Calculated properties

We ran r²SCAN+rVV10 on the reaction [C7H8N]* + MoCl5 → Cl* + [C7H8N]MoCl4 at a full inhibitor layer of p-toluidine (bound by toluidine → C7H8N* + ½ H2; 5.6 per nm²) on bare TiN(100) (1.78 nm² cell) (remark: not checked against measurements; from a constrained structure, not a true saddle) and found that its apparent barrier (transition state vs. separated reactants) is 6.68 eV.

We ran rev-vdW-DF2//r²SCAN+rVV10 on the reaction SiH(NMe2)3 → Si(NMe2)3* + H* (SiH(NMe2)3 = tris(dimethylamino)silane) at a full inhibitor layer of butanethiol (bound by BuSH → C4H9S* + ½ H2; 6.1 per nm²), less one molecule per cell, on W(110) (clean surface) (1.48 nm² surface unit cell) (remark: not checked against measurements; from a constrained structure, not a true saddle; the inhibitors move aside, over an unknown barrier; the reference layer relaxed to a lower form) and found that its apparent barrier (transition state vs. separated reactants) is 3.73 eV and its surface reaction barrier starting from the adsorbed state is 4.23 eV.

When the reaction Hf(NMe2)4 → HfC8H24N4(H)* (in which the surface's O-H bond parts, with what it took from the surface in brackets; Hf(NMe2)4 = tetrakis(dimethylamido)hafnium) at a full inhibitor layer of CF3C2H4SH (bound by CF3C2H4SH + OH* → C3H4SF3* + H2O; 3.3 per nm²) on amorphous HfO2 surface with an OH density of 6.7 nm⁻² (1.19 nm² surface unit cell) is calculated with r²SCAN+rVV10 (remark: not checked against measurements; from a constrained structure, not a true saddle; one patch of a glass that a learned potential made), the apparent barrier (transition state vs. separated reactants) is -0.63 eV and the surface reaction barrier starting from the adsorbed state is 0.17 eV.

When the reaction SiH2(NEt2)2 → C8H21N2Si* + H* (by C-H scission; SiH2(NEt2)2 = bis(diethylamino)silane) at a full inhibitor layer of butanethiol (bound by BuSH → C4H9S* + ½ H2; 5.7 per nm²), less one molecule per cell, on bare Ru(0001) (1.57 nm² cell) is calculated with r²SCAN+rVV10 (remark: not checked against measurements; an unconfirmed saddle), the apparent barrier (transition state vs. separated reactants) is 0.58 eV, the surface reaction barrier starting from the adsorbed state is 1.21 eV and the change in transition-state energy due to the inhibitor (inhibited − uninhibited, most favorable site on each) is 4.24 eV.

We ran optB88-vdW//r²SCAN+rVV10 on the reaction [C8H20NSi]* + Ru(EtCp)2 → EtCp* + [C8H20NSi]Ru(EtCp)* (Ru(EtCp)2 = bis(ethylcyclopentadienyl)ruthenium) at a full inhibitor layer of butyl(dimethylamino)dimethylsilane (bound by SiMe2(nBu)(NMe2) → SiC8H20N* + ½ H2; 1.3 per nm²), less one molecule per cell, on bare Cu(111) (1.48 nm² cell) (remark: not checked against measurements; from a constrained structure, not a true saddle) and found that its apparent barrier (transition state vs. separated reactants) is 3.38 eV and its surface reaction barrier starting from the adsorbed state is 4.61 eV.

When the reaction O-H* + AlHMe2 → O-AlHMe* + CH4 (AlHMe2 = hydridodimethylaluminium) at a full inhibitor layer of (dimethylamino)trimethylsilane (bound by SiMe3(NMe2) + H* → SiC3H9* + C2H7N; 2.8 per nm²), less one molecule per cell, on amorphous SiO2 with 4.1 OH per nm² (1.45 nm² cell) is calculated with ωB97M-V//r²SCAN+rVV10 (remark: not checked against measurements; one patch of a glass that a learned potential made; the slab has a lower form), the apparent barrier (transition state vs. separated reactants) is -0.26 eV, the surface reaction barrier starting from the adsorbed state is 0.72 eV, the change in transition-state energy due to the inhibitor (inhibited − uninhibited, most favorable site on each) is 0.48 eV, the reaction energy before product desorption, relative to the separated reactants is -2.66 eV and the overall energy change of reaction from isolated reactants to isolated products is -2.45 eV.